Calculations on substitutional Te on the S site (next to 6 Cd) in monoclinic ordered Mg0.25Cd0.75S [P2_1/m, #11] (1 in 16) with LAK (remark: doubtful: it includes the strain energy of another functional's geometry) yield a substitution energy of 1.64 eV.
Calculations on substitutional In on the Cd site in tetragonal CdS [I4/mmm, #139] (under +3% of biaxial strain in the (001) plane, 1 in 16) with PET-OMat-S (machine-learned potential) yield a substitution energy of -0.09 eV.
With r2SCAN+D3(BJ), we obtain for Br substituting for S in Sn2SSe3 [P2/m] (1 in 4) a substitution energy of -0.20 eV.
With r²SCAN, we obtain for Pb substituting for Ti in TiSi2TaC4 [P3m1] (1 in 4) (remark: doubtful: it includes the strain energy of another functional's geometry) a substitution energy of 4.75 eV.
Calculations on substitutional Cl on the S site in trigonal ordered WS0.5Te1.5 [P3m1, #156] (1 in 4) with rev-vdW-DF2 yield a substitution energy of 1.22 eV.
With r²SCAN, we obtain for P substituting for Te (site 3 of 3) in a sheet of Sb4Se3Te3 (1 in 6) (remark: doubtful) a substitution energy of 1.26 eV.
Calculations on substitutional Si on the Al site in rock-salt AlN (1 in 27) with PET-OMat-S (machine-learned potential) yield a substitution energy of 1.80 eV.
Calculations on a Zr substitutional in alpha-Ta (1 in 32) with r2SCAN+rVV10 (remark: doubtful: it includes the strain energy of another functional's geometry) yield a substitution energy of 0.58 eV.
With GGA-PBEsol, we obtain for Cd substituting for Ga in In2GaSb3 [Cm] (1 in 5) (remark: doubtful) a substitution energy of 0.43 eV.
With GGA-PBEsol, we obtain for substitutional Bi on the Si site (site 1 of 3) in monoclinic ordered Ge1.5Si1.5N4 [Pm, #6] (1 in 6) (remark: doubtful) a substitution energy of 7.31 eV.
Calculations on substitutional Ga on the Si site (site 2 of 3) in trigonal PbSiC2 [P3m1, #156] (1 in 9) with revPBE (remark: doubtful: it includes the strain energy of another functional's geometry) yield a substitution energy of 0.84 eV.
With PET-MAD-S 1.6 (machine-learned potential), we obtain for substitutional Ta on the Ti site in hexagonal TiAs [P6_3/mmc, #194] (1 in 16) a substitution energy of 1.33 eV.